r²SCAN gives orthorhombic SnSr3S4 (Cmc21, orthorhombic) an average volume per atom of 27.5 Å3/atom.
HSE06 gives MgHg2ZnS4 (P2221) a computed band gap of 1.60 eV.
r²SCAN predicts that orthorhombic BiAgSCl2 (Cmcm, orthorhombic) has an electron DOS mass of 0.66 m0, an electron effective mass in the lightest direction of 0.20 m0, a maximum directional electron effective mass of 3.51 m0, an energy of the next band above the CBM at the same k-point, relative to the CBM of 0.82 eV, a hole density-of-states effective mass of 1.42 m0 and a mh* along the lightest direction of 0.77 m0.
r²SCAN gives rhombohedral Sn2BiTe2 (R-3m, rhombohedral) an average volume per atom of 33.0 Å3/atom.
HSE06 gives rhombohedral Ag3Na2CsP2 (R-3m, rhombohedral) a computed band gap of 1.16 eV.
PET-MAD, anharmonic (SCPH), on a structure that the potential relaxed and DFT didn't predicts that NaCd2SbTe (P63mc) (temperature: 600) has a static ω_min in the supercell (SCPH, ML potential, T = 600 K) of 3 1/cm, a static frequency of the softest cell-doubling mode at 600 K (SCPH, machine-learned potential) of 3 1/cm, a lowest static optical phonon frequency at Γ (SCPH, ML potential, 600 K) of 6 1/cm, a lattice anharmonicity σ from SCPH calculations at 600 K with a machine-learned force field of 0.47, a volume at 600 K from SCPH with a machine-learned potential of 32.44 Å3/atom and a SCPH phonon free energy at 600 K using a machine learning interatomic potential of -255.7 meV per atom.
r²SCAN gives monoclinic Sn2HfO4 (P21/c, monoclinic) a mass per unit volume of 6.65 g cm⁻³, an energy relative to the most stable decomposition products of 52 meV per atom and an atomisation energy per atom of 5.84 eV atom⁻¹.
r²SCAN predicts that AlRhO3 (P63/mmc) (temperature: 300, grain: 20) has a four-phonon (4ph) share of scattering among the phonons responsible for heat transport at 300 K from the Peierls–Boltzmann equation in r2SCAN of 2 % and a phonon mean-free-path at a normalised accumulated thermal conductivity of 0.5 at 300 K (Peierls–Boltzmann equation, r²SCAN) of 107.8 nm.
r²SCAN predicts that trigonal Y2CsS3 (P-3m1, trigonal) has a total magnetic moment per atom of 0.00 μB per atom.
HSE06 predicts that rhombohedral Bi2Pb3Se6 (R-3m, rhombohedral) has a computed band gap of 0.86 eV.
HSE06 predicts that rhombohedral BaNa4As2 (R-3m, rhombohedral) has a computed band gap of 1.25 eV.
r²SCAN gives delafossite CuAlO2 (R-3m) a computed smallest direct band-gap energy Eg,dir of 2.85 eV.